Simulation summary

MACE-MPA-0 (machine-learned potential) run on BiIn4Sb3 (space group #107), P = 1 GPa finished: cell volume per atom = 29.9 A^3/atom
DFT (LDA) run on Zr3S4Te2 (space group #164) finished: cell volume per atom = 23.4 A^3/atom